Simulation summary

We ran r2SCAN+rVV10 on Ge1 Sb1 Te1 (P-3m1, No. 164) and found that its density is 6.12 g/cm³, its energy above competing phases is 40 meV/atom, its cohesive energy is 3.15 eV/atom and its states at Fermi level is 0.05 per eV per atom.

We ran r²SCAN on the (321) surface plane of Cd1 In2 Si1 Te4 (I-42m, No. 121) and found that its surface energy is 0.21 J/m2.